Computed values

Q: What does GGA-PBEsol give for TiW2CN2 [Amm2]?
A: The volume is 10 A^3/atom.

Task: estimate the HSE result for cubic SnTiSr2O6 [Fm-3m].
Answer: calculated smallest valence-to-conduction band gap at the same k-point 4.822 eV

Task: estimate the LDA result for 1T-PtSe2 [P-3m1] (+2.4% biaxial strain in the (0001) plane).
Answer: minimum optical phonon frequency ω_min at the Γ point (imaginary modes negative) 156.8 cm^-1

Task: estimate the GGA-PBEsol result for CoAg2Cu2 [R3m].
Answer: length of lattice vector a 2.684 angstrom, c 32.34 angstrom, mass per unit volume 9.918 g/cm3, average nearest-neighbour interatomic distance 2.600 angstrom, distance from copper to the closest atom in its first coordination shell 2.474 angstrom and largest Cu–ligand distance in the first coordination shell 2.708 angstrom

Task: estimate the vdW-DF-cx result for orthorhombic PtMnTe2 [Pmma] (+2% strain applied along the [100] axis).
Answer: net magnetic moment μ 0.8 Bohr magnetons per atom

Q: What does RPBE give for rutile-type zirconium(IV) oxide?
A: The single-crystal elastic constant C33 is 417.8 GPa, the single-crystal elastic constant C44 is 90.62 GPa and the VRH Poisson's ratio is 0.287.
When ZrO2 (monoclinic, P21/c) is measured, the Poisson's ratio is 0.3 (ceramic).

Task: estimate the LDA result for Mg2TiSiO6 [R3] (+0.8% biaxial strain in the (10-10) plane).
Answer: mh* (harmonic average over directions) 1.557 m_e

Task: estimate the BLYP result for rhombohedral TiBi2SrO6 [R32] (remark: without LO-TO splitting).
Answer: highest Γ-point phonon frequency 689 cm^-1